First-principles data

With DFT-r2SCAN, we obtain for vacancy-mediated Ir diffusion in TiB₂ [P6/mmm] (substitutional on the Ti site, paired with V_Ti) (remark: this method missed its lab check; may not be converged with the cell's size) a Q at fixed vacancy concentration of 4.68 eV.
With DFT-r2SCAN, we obtain for vacancy-mediated Re diffusion in WSi₂ [I4/mmm] (substitutional on the W site, paired with V_W) (remark: this method missed its lab check; may not be converged with the cell's size; a structure wasn't relaxed in its final electronic state; an upper bound) a Q at fixed vacancy concentration of 7.00 eV.
Calculations on vacancy-mediated Sb diffusion in HfN [Fm3̄m] (substitutional on the Hf site, paired with V_Hf) with optB86b-vdW on r2SCAN geometries (remark: the same calculation in r2SCAN missed its lab check) yield a Q at fixed vacancy concentration of 4.30 eV.
With RPBE on r2SCAN geometries, we obtain for Ga migration by the vacancy mechanism in TiTaN2 [I41/amd] (an ordered alloy, on N's site, paired with a vacancy of N) (remark: the same calculation in r2SCAN missed its lab check) a Q at fixed vacancy concentration of 2.00 eV.
With PBEsol on r2SCAN geometries, we obtain for vacancy-mediated Na diffusion in W₂C [P3̄1m] (substitutional on the W site, paired with V_W) (remark: the same calculation in r2SCAN missed its lab check) a Q at fixed vacancy concentration of 3.27 eV.
Calculations on Fe migration by the vacancy mechanism in IrSi [Pnma] (on Ir's site, paired with a vacancy of Ir, axes b < a < c) with optB86b-vdW on r2SCAN geometries (remark: the same calculation in r2SCAN missed its lab check; an upper bound) yield a Q at fixed vacancy concentration of 2.52 eV.
Calculations on vacancy-mediated Os diffusion in Ni₃Si [Pm3̄m] (substitutional on the Ni site, paired with V_Ni) with optB86b-vdW on r2SCAN geometries (remark: the same calculation in r2SCAN missed its lab check) yield a Q at fixed vacancy concentration of 1.07 eV.
With optB86b-vdW on r2SCAN geometries, we obtain for Sn migration by the vacancy mechanism in TaSi2 [P6222] (on Si's site, paired with a vacancy of Si) (remark: the same calculation in r2SCAN missed its lab check) a Q at fixed vacancy concentration of 0.51 eV.
With optB86b-vdW on r2SCAN geometries, we obtain for vacancy-mediated Re diffusion in Ta₂AlC [P6₃/mmc] (substitutional on the Al site, paired with V_Al) (remark: the same calculation in r2SCAN missed its lab check) a Q at fixed vacancy concentration of 1.28 eV.
With DFT-r2SCAN, we obtain for Cr migration by the vacancy mechanism in MoC [P-6m2] (on Mo's site, paired with a vacancy of Mo) (remark: this method missed its lab check) a Q at fixed vacancy concentration of 2.88 eV.
With RPBE on r2SCAN geometries, we obtain for vacancy-mediated Au diffusion in Mo₃Al [Pm3̄n] (substitutional on the Mo site, paired with V_Mo) (remark: the same calculation in r2SCAN missed its lab check; an upper bound) a Q at fixed vacancy concentration of 2.08 eV.
With RPBE on r2SCAN geometries, we obtain for Ga migration by the vacancy mechanism in Ti2CN [I41/amd] (an ordered alloy, on Ti's site, paired with a vacancy of Ti) (remark: the same calculation in r2SCAN missed its lab check) a Q at fixed vacancy concentration of 3.72 eV.
Calculations on Zr migration by the vacancy mechanism in MoN [Pnma] (on Mo's site, paired with a vacancy of Mo, axes b < c < a) with optB86b-vdW on r2SCAN geometries (remark: the same calculation in r2SCAN missed its lab check; the perfect host can distort, which makes this less sure; a structure wasn't relaxed in its final electronic state) yield a Q at fixed vacancy concentration of 2.84 eV.
With RPBE on r2SCAN geometries, we obtain for vacancy-mediated Be diffusion in Mo₂C [Pbcn] (replacing molybdenum, paired with a molybdenum vacancy, with a < c < b) (remark: the same calculation in r2SCAN missed its lab check) a Q at fixed vacancy concentration of 2.11 eV.
With optB86b-vdW on r2SCAN geometries, we obtain for La migration by the vacancy mechanism in Nb4N3 [I4/mmm] (on Nb's site, paired with a vacancy of Nb) (remark: the same calculation in r2SCAN missed its lab check) a Q at fixed vacancy concentration of 3.11 eV.
With PBEsol on r2SCAN geometries, we obtain for vacancy-mediated Co diffusion in HfC [Fm3̄m] (substitutional on the C site, paired with V_C) (remark: the same calculation in r2SCAN missed its lab check; a lower path may be missing) a Q at fixed vacancy concentration of 1.99 eV.
Calculations on vacancy-mediated Ir diffusion in TaC [Fm3̄m] (substitutional on the Ta site, paired with V_Ta) with DFT-r2SCAN (remark: this method missed its lab check) yield a Q at fixed vacancy concentration of 4.28 eV.
With PBEsol on r2SCAN geometries, we obtain for vacancy-mediated In diffusion in Ti₂N [P4₂/mnm] (substitutional on the Ti site, paired with V_Ti) (remark: the same calculation in r2SCAN missed its lab check) a Q at fixed vacancy concentration of 1.35 eV.
With PBEsol on r2SCAN geometries, we obtain for vacancy-mediated Ti diffusion in NbAl₃ [I4/mmm] (substitutional on the Al site, paired with V_Al) (remark: the same calculation in r2SCAN missed its lab check; an upper bound) a Q at fixed vacancy concentration of 1.06 eV.
With RPBE on r2SCAN geometries, we obtain for vacancy-mediated Cu diffusion in Ru₂Al₃ [I4/mmm] (substitutional on the Al site, paired with V_Al) (remark: the same calculation in r2SCAN missed its lab check; an upper bound) a Q at fixed vacancy concentration of 0.78 eV.
Calculations on vacancy-mediated Cd diffusion in OsAl [Pm3̄m] (substitutional on the Al site, paired with V_Al) with DFT-r2SCAN (remark: this method missed its lab check; an upper bound) yield a Q at fixed vacancy concentration of 3.37 eV.
Calculations on vacancy-mediated Nb diffusion in AuAl₂ [Fm3̄m] (substitutional on the Al site, paired with V_Al) with DFT-r2SCAN (remark: this method missed its lab check) yield a Q at fixed vacancy concentration of 1.04 eV.
Calculations on vacancy-mediated Bi diffusion in Ni₂Si [Pnma] (starting pair Bi_Ni–V_Ni, lowest pair with Bi at Si's site, cell axes with b < a < c) with PBEsol on r2SCAN geometries (remark: the same calculation in r2SCAN missed its lab check; an upper bound) yield a Q at fixed vacancy concentration of 0.74 eV.
With DFT-r2SCAN, we obtain for vacancy-mediated Be diffusion in VN [P6̄m2] (substitutional on the N site, paired with V_N) (remark: this method missed its lab check; a structure wasn't relaxed in its final electronic state) a Q at fixed vacancy concentration of 2.01 eV.
Calculations on Be migration by the vacancy mechanism in NiAl [Pm-3m] (on Ni's site, paired with a vacancy of Ni) with DFT-r2SCAN (remark: this method missed its lab check; an upper bound) yield a Q at fixed vacancy concentration of 2.59 eV.
With PBEsol on r2SCAN geometries, we obtain for vacancy-mediated Mg diffusion in ScAl [Pm3̄m] (substitutional on the Sc site, paired with V_Sc) (remark: the same calculation in r2SCAN missed its lab check; the whole cell distorts, so it may depend on the cell's size; an upper bound) a Q at fixed vacancy concentration of 1.61 eV.
Calculations on vacancy-mediated Os diffusion in CoSi₂ [Fm3̄m] (substitutional on the Co site, paired with V_Co) with optB86b-vdW on r2SCAN geometries (remark: the same calculation in r2SCAN missed its lab check; an upper bound) yield a Q at fixed vacancy concentration of 1.96 eV.
Calculations on La migration by the vacancy mechanism in PtAl2 [Fm-3m] (on Al's site, paired with a vacancy of Al) with DFT-r2SCAN (remark: this method missed its lab check; may not be converged with the cell's size) yield a Q at fixed vacancy concentration of -0.11 eV.
Calculations on vacancy-mediated Fe diffusion in IrAl [Pm3̄m] (substitutional on the Al site, paired with V_Al) with optB86b-vdW on r2SCAN geometries (remark: the same calculation in r2SCAN missed its lab check) yield a Q at fixed vacancy concentration of 2.71 eV.
With PBEsol on r2SCAN geometries, we obtain for vacancy-mediated Bi diffusion in RhAl [Pm3̄m] (substitutional on the Rh site, paired with V_Rh) (remark: the same calculation in r2SCAN missed its lab check; may not be converged with the cell's size; an upper bound) a Q at fixed vacancy concentration of 2.98 eV.
Calculations on vacancy-mediated Na diffusion in RuTi [Pm3̄m] (substitutional on the Ru site, paired with V_Ru) with RPBE on r2SCAN geometries (remark: the same calculation in r2SCAN missed its lab check; an upper bound) yield a Q at fixed vacancy concentration of 3.69 eV.
Calculations on V migration by the vacancy mechanism in CuAl2 [I4/mcm] (on Al's site, paired with a vacancy of Al) with PBEsol on r2SCAN geometries (remark: the same calculation in r2SCAN missed its lab check; an upper bound) yield a Q at fixed vacancy concentration of 0.69 eV.